DFT results

Task: estimate the DFT (LDA) result for Al2 Ga1 N3 [P-3m1, trigonal] (biaxial ε_∥ = +3.6%, (10-10) plane).
Answer: strain energy per atom 38.47 meV per atom and average in-plane stress (σ_xx + σ_yy)/2 (tensile > 0) 18.72 GPa